Calculated properties

Within GGA-PBEsol, SiSeS [I212121] is found to have a density of 3.272 g/cm³, a mean distance to the nearest neighbour of 2.198 Å, a lattice constant a of 5.544 Å, a lattice constant b of 5.738 Å, a lattice constant c of 8.878 Å and a mean distance from S to its 2 nearest neighbours of 2.154 Å. Measurements on SiSeS (phase not stated) find a density of 2.63 g/cm³ (orthorhombic, shock-synthesised).
Within r²SCAN, Sn2GeSi5 [Amm2] is found to have a density of 3.942 g/cm³, a mean distance to the nearest neighbour of 2.425 Å, a lattice constant a of 4.046 Å, a lattice constant b of 8.140 Å, a lattice constant c of 11.53 Å and a mean distance from Ge to its 4 nearest neighbours of 2.488 Å.
Within GGA-PBEsol, IrCu3 [Pm-3m] is found to have a density of 13.12 g/cm³, a mean distance to the nearest neighbour of 2.578 Å, a lattice constant a of 3.646 Å, a mean distance from Ir to its 12 nearest neighbours of 2.578 Å and a mean distance from Cu to its 12 nearest neighbours of 2.578 Å.
TiV3Pd4Si4 [Pm] was studied in GGA-PBEsol, where its density equals 7.384 g/cm³, its mean distance to the nearest neighbour equals 2.424 Å, its lattice constant a equals 6.120 Å, its lattice constant b equals 3.735 Å, its lattice constant c equals 7.267 Å and its β of the conventional cell equals 90.27 °.
Within GGA-PBE, Nb3Ga2AlN8 [Pm] is found to have a density of 4.672 g/cm³, a mean distance to the nearest neighbour of 1.927 Å, a lattice constant a of 8.127 Å, a lattice constant b of 3.326 Å, a lattice constant c of 8.257 Å and a β of the conventional cell of 117.5 °.
Pt6SiGe2 [P-6] was studied in GGA-PBE, where its density equals 15.94 g/cm³, its mean distance to the nearest neighbour equals 2.487 Å, its lattice constant a equals 6.721 Å, its lattice constant c equals 3.579 Å, its mean distance from Ge to its 9 nearest neighbours equals 2.652 Å and its mean distance from Si to its 9 nearest neighbours equals 2.588 Å.
Bi4AsTe3SeBr [Cm] was studied in PBE+D3(BJ), where its density equals 7.730 g/cm³, its mean distance to the nearest neighbour equals 2.954 Å, its lattice constant a equals 19.73 Å, its lattice constant b equals 4.273 Å, its lattice constant c equals 7.454 Å and its β of the conventional cell equals 96.72 °.
AlIn3Sb3P [Pmm2] was studied in GGA-PBE, where its density equals 4.997 g/cm³, its mean distance to the nearest neighbour equals 2.665 Å, its lattice constant a equals 4.459 Å, its lattice constant b equals 9.044 Å, its lattice constant c equals 6.326 Å and its mean distance from P to its 4 nearest neighbours equals 2.574 Å.